{"formula": "cuprite Cu2O", "xc": "r2SCAN+rVV10", "formation energy [eV per atom]": -0.5, "experiment": "formation enthalpy = -168.6 kJ/mol, or -0.5825 eV/atom (cubic)"}
{"formula": "perovskite TbVO3", "sg": "Pnma", "xc": "r2SCAN+U", "bulk modulus [GPa]": 200}